{"compound": "Nb-Tc-Be compound NbTcBe₄", "space_group": "F4̄3m, no. 216", "method": "r2SCAN", "formation energy [eV/atom]": -0.44}
{"compound": "MgCdSeS", "space_group": "P3m1", "method": "derived from AMSET without the carriers' screening of phonons (r2SCAN's bands fitted to HSE06's, with spin-orbit coupling), and from the phonons' Boltzmann equation (r2SCAN+rVV10)", "peak figure of merit with holes at 900 K for the lattice scaled from 300 K": 0.201}
{"compound": "magnesium gallium silicide (Mg₃Ga₂Si₂)", "space_group": "Immm, no. 71", "method": "Meep, on r2SCAN", "contrast of the mask's dense lines [%]": 93.0, "mask's difference in best focus between two pitches [nm]": 17.5}
{"compound": "barium gallium oxide (Ba₃GaO₅)", "space_group": "I4/mcm, no. 140", "method": "r2SCAN", "largest atomic moment [μB]": 0.50, "magnetisation [T]": 0.08, "size of the spin polarisation at Fermi level [%]": 100, "lead of parallel spins over the best other order [meV per magnetic atom]": 24}
{"compound": "magnesium zinc selenide (MgZn₂Se₃)", "space_group": "Cmc2₁, no. 36", "method": "r2SCAN+rVV10", "computed least direct gap [eV]": 2.42}
{"compound": "Mo-Zn compound MoZn₃", "space_group": "Pm3̄m, no. 221", "method": "revTPSS", "volume [Å³/atom]": 13.7}
{"compound": "Pt2Cu", "space_group": "P-3m1", "method": "r2SCAN", "magnetic moment [μB/atom]": 0.00}
{"compound": "hafnium zirconium nitride (HfZr₂N)", "space_group": "Cmc2₁, no. 36", "method": "r2SCAN, intrinsic part, bands filled at 300 K", "spin Hall conductivity in r2SCAN with the spin along its own flow [ħ/e S/cm]": 190, "spin Hall conductivity in r2SCAN [ħ/e S/cm]": -27}
{"compound": "barium strontium cobalt nitride (BaSrCoN₂)", "space_group": "C2/m, no. 12", "method": "r2SCAN", "free path beyond which half of the heat is carried at 300 K by the Boltzmann equation in r2SCAN [nm]": 26.9, "share of the heat-carrying phonons' scattering that is by four-phonon collisions at 300 K by the Boltzmann equation in r2SCAN [%]": 5.6}
{"compound": "Zn₂GeS₄", "space_group": "I4̄2m, no. 121", "system": "temperature: 300", "method": "Boltzmann equation in r2SCAN", "mean lattice thermal conductivity at 300 K by the Boltzmann equation in r2SCAN [W/(m K)]": 12.53, "lattice thermal conductivity in r2SCAN at 300 K in the worst direction [W/(m K)]": 10.4, "ratio of the best direction's lattice thermal conductivity to the worst's at 300 K by the Boltzmann equation in r2SCAN": 1.61, "mean width of the phonons, as a share of their frequency, at 300 K by the Boltzmann equation in r2SCAN [%]": 1.36, "share of the lattice thermal conductivity that is tunnelling between modes at 300 K by the Boltzmann equation in r2SCAN [%]": 0.65}
{"compound": "W-Mo compound WMo₂", "space_group": "Fmmm, no. 69", "method": "r2SCAN", "ratio of the second-greatest to the greatest of the three principal plasma energies": 0.99, "share of sunlight that a flat surface absorbs [%]": 35, "transmittance of daylight through a film 200 nm thick [%]": 0.00, "plasmonic quality −ε1/ε2 at 555 nm": 0.00, "reflectance at 555 nm [%]": 58, "contrast of the reflectance between polarisations at 555 nm [points]": 1}
{"compound": "MgTe", "space_group": "Fm-3m", "measured": "MgTe (hexagonal, P63mc): density 3.86 g/cm³; MgTe (phase not stated): cohesive energy 2.86 eV per atom (heats of formation)", "method": "r2SCAN", "density [g/cm³]": 4.79, "cohesive energy [eV/atom]": 2.98}
{"compound": "ZrAsTe", "space_group": "Immm, no. 71", "method": "r2SCAN+rVV10", "free path beyond which half of the heat is carried at 300 K by the Boltzmann equation in r2SCAN [nm]": 49.0, "share of the heat-carrying phonons' scattering that is by four-phonon collisions at 300 K by the Boltzmann equation in r2SCAN [%]": 3.8}
{"compound": "CuIn₂PS₂", "space_group": "I4̄m2, no. 119", "method": "r2SCAN+rVV10", "volume [Å³/atom]": 22.4}
{"compound": "potassium sodium molybdenum fluoride (K₂NaMoF₆)", "space_group": "Fm3̄m, no. 225", "method": "r2SCAN+U", "shear modulus [GPa]": 25, "Young's modulus [GPa]": 64}
{"compound": "barium arsenide (BaAs₂)", "space_group": "Pc, no. 7", "method": "r2SCAN", "electron-phonon coupling λ with 0.05 holes per atom in r2SCAN": 1.126, "logarithmic mean energy of the phonons that couple with 0.05 holes per atom in r2SCAN [meV]": 8.3, "superconducting temperature by anisotropic theory with 0.05 holes per atom in r2SCAN [K]": 8.8, "superconducting temperature with 0.05 holes per atom in r2SCAN [K]": 8.1}
{"compound": "Mg₅Te₄S", "space_group": "I4̄, no. 82", "system": "temperature: 300", "method": "Boltzmann equation in PET-MAD, on a structure that the potential relaxed and DFT didn't", "mean lattice thermal conductivity at 300 K by the Boltzmann equation in a learned potential [W/(m K)]": 9.61, "lattice thermal conductivity in its best direction at 300 K by the Boltzmann equation in a learned potential [W/(m K)]": 9.94, "lattice thermal conductivity in its worst direction at 300 K by the Boltzmann equation in a learned potential [W/(m K)]": 8.95, "ratio of the best direction's lattice thermal conductivity to the worst's at 300 K by the Boltzmann equation in a learned potential": 1.11, "mean lattice thermal conductivity with one isotope of each element at 300 K by the Boltzmann equation in a learned potential [W/(m K)]": 9.99, "mean width of the phonons, as a share of their frequency, at 300 K by the Boltzmann equation in a learned potential [%]": 0.80}
{"compound": "CuSnIrS4", "space_group": "P4122", "method": "r2SCAN+rVV10", "formation energy [eV/atom]": -0.58}
{"compound": "Sc-Pd compound Sc₃Pd₅", "space_group": "Cmcm, no. 63", "method": "r2SCAN", "bulk modulus [GPa]": 131}
{"compound": "Co-Pd compound Co₃Pd₄", "space_group": "C2/m, no. 12", "method": "PBEsol", "magnetic moment [μB/atom]": 1.01}
{"compound": "Dy-Cu-Zn compound DyCu₄Zn₂", "space_group": "I4/mmm, no. 139", "method": "r2SCAN", "remark": "4f moments left out", "magnetic moment [μB/atom]": 0.00}
{"compound": "zircon-type HfSiO₄", "method": "r2SCAN", "Debye mean of the sound speeds [km/s]": 4.47, "highest sound speed in any direction [km/s]": 8.49, "lowest sound speed in any direction [km/s]": 2.78, "acoustic impedance of a polycrystal [MRayl]": 52.0, "least lattice thermal conductivity at 300 K by Cahill's model [W/(m K)]": 1.37}
{"compound": "Ca₄SiN₄", "space_group": "P2₁/c, no. 14", "method": "r2SCAN", "shear modulus [GPa]": 49, "Young's modulus [GPa]": 126}
{"compound": "magnesium zinc telluride (Mg₂ZnTe₃)", "space_group": "Cmc2₁, no. 36", "system": "(100)-oriented surface", "method": "r2SCAN+rVV10", "surface energy [J/m2]": 0.40}